Calculated properties

formula & functional & remark & shortest bond from adsorbate Ir to surface Ir [Å] & shortest bond from adsorbate C to surface Ir [Å] & Ir-C bond length within the adsorbate [Å] & longest C-C bond length within the adsorbate [Å] \\
\hline
Ir(cyclo[C(CH2)CHCHCHCH]) adsorbed on Ir(100) & rev-vdW-DF2 & an adsorbate's ring lies on the surface, and has nearly left its metal & 2.51 & 2.15 & 2.07 & 1.51 \\